Within PBEsol, Al$_3$CuNiPtZr$_3$ in P$\bar{6}$, hexagonal is found to have a Voigt–Reuss–Hill shear modulus of 67.86 GPa, an aggregate Young's modulus Y (VRH) of 176.7 GPa, an elastic constant C$_{11}$ of 230.5 GPa, an elastic constant C$_{12}$ of 86.24 GPa, an elastic constant C$_{13}$ of 128.4 GPa and an elastic constant C$_{33}$ of 189.1 GPa.

Within optB86b-vdW, Pt7Mg in Fm-3m is found to have a mean atomic volume of 15.3 Å³ per atom.

Within PBEsol, CuGa$_2$Ni$_2$RuTa$_2$ in C222, orthorhombic (in the V$_2$CuRuNi$_2$Ga$_2$ lattice) is found to have an average nearest-neighbor distance of 2.544 Å and a Ta-site bond length averaged over the 12 nearest neighbours of 2.599 Å.

Within HSE06, As$_4$PdSr$_3$ in Immm, orthorhombic (biaxial ε$_∥$ = +2.4%, (001) plane) is found to have a mean atomic volume of 28.1 Å³ per atom.

Within HISS, CoZnZr in Cmcm, orthorhombic (uniaxially strained by +0.8% along [001]) is found to have a computed band-gap energy of 0.00 eV.

Within r2SCAN, Au$_3$LiY$_4$ in P4/mmm, tetragonal is found to have a mean atomic volume of 23.8 Å³ per atom.

PbGe2Si5 in R3m was studied in r2SCAN, where its mean atomic volume equals 22.9 Å³ per atom.

Within PBEsol, Ba$_2$Cu$_3$S$_5$ in Cmmm, orthorhombic (biaxial ε$_∥$ = +2%, (001) plane) is found to have a density of electronic states g(E) within roughly 0.2 eV on either side of the Fermi level of 0.372 states/eV per atom, an energy difference ΔE with respect to the unstrained lattice of 9.849 meV per atom and an average of the two in-plane principal stresses (tension taken as positive) of 3.319 GPa.

NaRa2O6Br in Fm-3m was studied in r²SCAN+D3(BJ), where its E$_f$ equals -1.57 eV/atom.

Within PBEsol, Bi$_2$GeMg in I$\bar{4}$2d, tetragonal (remark: without LO-TO splitting) is found to have a top zone-centre optical mode of 228 cm^-1.

Within WC, chromium disulfide (CrS$_2$) in Pa$\bar{3}$, cubic is found to have a magnetic moment of 0.69 μ_B/atom.

V2Al3Zn3 in C222 was studied in r2SCAN (remark: doubtful), where its E$_f$ equals -0.14 eV/atom.